DFT results

optB88-vdW//r2SCAN+rVV10 gives the reaction [O]* + Mo(CO)6 → [O]Mo(CO)5* + CO at a full inhibitor layer of CF3COOH (bound by CF3COOH → C2OF3* + O* + ½ H2; 3.9 per nm²), less one molecule per cell, on Mo (110), bare (1.54 nm² supercell) (remark: not checked against measurements) an energy change of reaction from isolated reactants to adsorbed products of 0.08 eV and a reaction energy from the separated reactants to the separated products of 0.68 eV. rev-vdW-DF2 gives the bond-breaking step that turns adsorbed NH2NH into adsorbed NH2N plus hydrogen adatom on Hf/N-terminated HfN(100) (remark: not checked against measurements; the program warned about an electronic state) a reaction energy at infinite separation of the adsorbed species of 0.59 eV. RPBE//rev-vdW-DF2 gives W(C2H5)F2* → W(C2H5)F* + F* on W(110) (remark: this method puts whole depositions too far uphill) a reaction energy at infinite separation of the adsorbed species of -0.07 eV. r2SCAN+rVV10//rev-vdW-DF2 gives the reaction CHCHC* → CCHC* + H* on Co(0001) (remark: not checked against measurements) a reaction energy at infinite separation of the adsorbed species of 0.21 eV. r2SCAN+rVV10//rev-vdW-DF2 predicts that Ta(NH2)Cl2* isomerization to Ta(HCl)(NH)Cl* on ε-TaN(10-11) (N termination) (remark: this method puts whole depositions too far uphill) has a reaction energy at infinite separation of the adsorbed species of 1.74 eV. rev-vdW-DF2 predicts that bond scission in adsorbed CH2CCHC yielding CHCCHC* + H* on the Ni/Si termination of NiSi(010) (Miller indices for b < a < c) (remark: not checked against measurements; the surface itself rearranges) has a reaction energy at infinite separation of the adsorbed species of 0.66 eV. r2SCAN+rVV10//rev-vdW-DF2 gives TaH(CH3)3Cl(a) + H(a) → Ta(CH3)3Cl(a) + H2(a) on Al3Ta(110) (Al-terminated) (remark: this method puts whole depositions too far uphill) a reaction energy at infinite separation of the adsorbed species of 0.10 eV. r2SCAN+rVV10//rev-vdW-DF2 gives the decomposition of surface-bound SiCl3N(CH3)2 to surface-bound N(CH3)2 and SiCl3 on silicon-terminated C54-TiSi2(111) (remark: not checked against measurements) a reaction energy at infinite separation of the adsorbed species of -0.44 eV. RPBE//rev-vdW-DF2 predicts that *SiFI3 → *SiFI2 + *I on t-WSi2(112) (tetragonal phase, Si-terminated) (remark: not checked against measurements; the surface itself rearranges) has a reaction energy at infinite separation of the adsorbed species of -1.56 eV. r2SCAN+rVV10//rev-vdW-DF2 gives the reaction Ti(CH3NCH2)(N(CH3)2)Cl2* → Ti(N(CH3)2)Cl2* + CH3NCH2* on N/Ti-terminated TiN(100) (remark: this method puts whole depositions too far uphill) a reaction energy at infinite separation of the adsorbed species of 1.33 eV. r2SCAN+rVV10 predicts that the reaction HfCp(NMe2)3 → C11H22HfN3* + H* (by C-H scission; HfCp(NMe2)3 = (cyclopentadienyl)tris(dimethylamido)hafnium) at a full inhibitor layer of benzaldehyde (bound by benzaldehyde → C7H5O* + ½ H2; 2.5 per nm²), less one molecule per cell, on Ru (0001), bare (1.57 nm² supercell) (remark: not checked against measurements) has an energy change of reaction from isolated reactants to adsorbed products of -1.06 eV. RPBE//r2SCAN+rVV10 gives the reaction PhPO3H2 → C6H6O3P* + H* (by C-H scission; PhPO3H2 = phenylphosphonic acid) on Cu (111), bare (0.88 nm² supercell) (remark: not checked against measurements) an energy change of reaction from isolated reactants to adsorbed products of 1.87 eV. optB88-vdW//rev-vdW-DF2 predicts that CO* ⟶ C* + O* on TaSi2(10-12) with Si termination (remark: not checked against measurements; the surface itself rearranges) has a reaction energy at infinite separation of the adsorbed species of -1.10 eV. optB88-vdW//rev-vdW-DF2 gives the reaction Rh(acac)* → Rh* + acac* on Rh(211) (acac: acetylacetonate) (remark: this method puts whole depositions too far uphill) a reaction energy at infinite separation of the adsorbed species of 0.01 eV. optB88-vdW//r2SCAN+rVV10 predicts that the reaction O-H* + Mo(PhEt)2 → O-Mo(PhEt)(PhEt·H)* (Mo(PhEt)2 = bis(ethylbenzene)molybdenum) at a full inhibitor layer of ethanol (bound by EtOH + OH* → C2H5O* + H2O; 5.4 per nm²), less one molecule per cell, on amorphous Al2O3 with 7.2 OH/nm² (1.11 nm² supercell) (remark: not checked against measurements; a spectator ligand has slipped on or left its metal; one patch of a glass that a learned potential made; the slab has a lower form) has an energy change of reaction from isolated reactants to adsorbed products of 0.97 eV. RPBE//r2SCAN+rVV10 gives the reaction O-H* + O-Hf(OH)3* → (O)2Hf(OH)2* + H2O (condensation; following O-H* + HfCl4 → O-HfCl3* + HCl and then O-HfCl3* + H2O → O-HfCl2(OH)* + HCl and then O-HfCl2(OH)* + H2O → O-HfCl(OH)2* + HCl and then O-HfCl(OH)2* + H2O → O-Hf(OH)3* + HCl; the grafted Hf is bonded to one O and one OH of the surface) on amorphous SiO2 with 4.1 OH/nm² (1.45 nm² surface cell) (remark: not checked against measurements; may be largely strain; one patch of a glass that a learned potential made) a reaction energy to the separated products of 0.37 eV, a reaction energy ΔE before by-product desorption, products adsorbed of 0.35 eV and a desorption energy of the volatile product of 0.02 eV. rev-vdW-DF2 gives the reaction CH3CH2CH2CH* → CH3CH2CH2C* + H* on Al/Sc-terminated Al3Sc(111) (remark: not checked against measurements) a reaction energy at infinite separation of the adsorbed species of 0.50 eV. optB88-vdW//rev-vdW-DF2 predicts that the reaction CH3NH2* → CH3NH* + H* on Al/Rh-terminated RhAl(110) (remark: not checked against measurements) has a reaction energy at infinite separation of the adsorbed species of -0.01 eV. r2SCAN+rVV10//rev-vdW-DF2 predicts that the reaction SiClI* → SiI* + Cl* on Ru/Si-terminated CsCl-type RuSi(110) (remark: not checked against measurements) has a reaction energy at infinite separation of the adsorbed species of 0.39 eV. rev-vdW-DF2 predicts that the reaction Al(CH3)(Cp)* → Al(CH3)* + (Cp)* on Al-terminated θ-CuAl2(001) (remark: this method puts whole depositions too far uphill; a bond is so stretched that an adsorbate may be little more than its pieces) has a reaction energy at infinite separation of the adsorbed species of -0.19 eV. rev-vdW-DF2 gives the reaction SiCl3N(C(CH3)(NCH3))(CH3)* → Me-amd* + SiCl3* on Si-terminated MnP-type RhSi(011) (axes b < a < c) (Me-amd: N,N'-dimethylacetamidinate) (remark: not checked against measurements; a lower, chelated state may have been missed) a reaction energy at infinite separation of the adsorbed species of -1.17 eV. RPBE//r2SCAN+rVV10 gives the etch step (*N)2SiF2 + HF(g) + NH3(g) → (*N)SiF3 + *NH + NH3(g) (HF breaking the Si-N back bond, with NH3 as the proton's relay; once the site has reacted with 1 HF) on amorphous Si3N4 with F and NH surface densities of 4.3 and 4.3 nm⁻², respectively (Si site, starting coordination 2 F (1.58, 1.58 Å) + 2 N (1.72, 1.74 Å), rupture of the 1.72 Å bond, lateral cell area 1.16 nm²) (remark: not checked against measurements; one patch of a glass that a learned potential made; one site of one small amorphous model; the surface is metastable, as it has a lower form) a ΔE_rxn (separated reactants → separated products, best site found) of -1.26 eV. r2SCAN+rVV10 gives the reaction O-H* + HfCp(NMe2)3 → O-Hf(C5H5)(NMe2)2* + HNMe2 (HfCp(NMe2)3 = (cyclopentadienyl)tris(dimethylamido)hafnium) at a full inhibitor layer of pivalic acid (bound by tBuCOOH + OH* → C5H9O2* + H2O; 3.3 per nm²) on amorphous HfO2 with 6.7 OH/nm² (1.19 nm² supercell) (remark: not checked against measurements; a surface atom is drawn up, over an unknown barrier; one patch of a glass that a learned potential made) an energy change of reaction from isolated reactants to adsorbed products of 1.23 eV and a reaction energy from the separated reactants to the separated products of 1.10 eV. r2SCAN+rVV10//rev-vdW-DF2 gives the reaction Ir(hfac)(CO)2* → Ir(hfac)(CO)* + CO* on Ir(111) (hfac: hexafluoroacetylacetonate) (remark: this method puts whole depositions too far uphill) a reaction energy at infinite separation of the adsorbed species of -0.23 eV.